First-principles data

W₂O₅ (tungsten(V) oxide) [P2/m, no. 10] by r2SCAN+U → magnetization M 0.00 μ_B/atom